Computed values

L12 scandium trialuminide (at 5 GPa) was studied in PBE+D2, where its near-Fermi-level density of states (DOS, window half-width ≈ 0.2 eV) equals 0.294 states/eV per atom and its Fermi-surface average of v$_F$ equals 7.843 10⁵ m/s.